Calculations on the (113) surface of V2Mn3C3 (C2/m) with r2SCAN meta-GGA yield a surface formation energy of 1.37 J m-2.

Calculations on the (120) surface of CoBr2 (Pna21) with r2SCAN+rVV10 (remark: may be polar) yield a surface formation energy of 0.38 J m-2.